Simulation summary

[harmonic transition-state theory on RPBE//rev-vdW-DF2] elementary step *Al(CH3CH(CH2)CH3)2F → *Al(CH3CH(CH2)CH3)F + *CH3CH(CH2)CH3 over the Al-terminated Ni2Al3 (10-11) facet: log₁₀ of the forward rate constant kf (s⁻¹) at 200 °C = 6.9, log₁₀ of the forward rate constant kf (s⁻¹) at 300 °C = 7.8, log₁₀ of the forward rate constant kf (s⁻¹) at 400 °C = 8.5, log10 of the reverse rate constant in s⁻¹ at 300 °C, per site at unit coverages = 4.6, log₁₀ of the surface reaction probability per collision from the gas phase at 300 °C = -3.7
[HSE06 on r²SCAN+rVV10 geometries] a bilayer of GaSe-type Ga2SeTe (Te-Ga-Ga-Se from the bottom) on GaSe-type Ga2SeTe (Se-Ga-Ga-Te from the bottom) in AbbA BccB stacking, sites lettered from the bottom, anions in capitals (remark: not checked against measurements): average electrostatic potential at the top-layer atoms relative to the bottom-layer atoms = -28.8 mV
[rev-vdW-DF2//r²SCAN+rVV10] (111) surface of germanium with one H atop every top-layer Ge atom, etch step (*Ge)GeI3 + I(g) → *Ge• + GeI4(g) (I• breaking the last Ge-Ge back bond; once the site has reacted with 2 HI), 1.25 nm² cell (remark: not checked against measurements; its electronic state is in doubt; without the halogen atom's spin-orbit coupling): energy of reaction between the separated reactants and the separated products = -1.22 eV
[PBEsol ΔSCF on r²SCAN+rVV10 geometries] Al2O3(0001) (α phase, clean surface), N atom (bonded to 2 H and C, and to Al of the surface) of intact adsorbed MeNH2, coverage 0.73 per nm² (remark: not checked against measurements): core-level N 1s binding-energy shift (relative to N bonded to 2 H and C in gaseous MeNH2) = 1.63 eV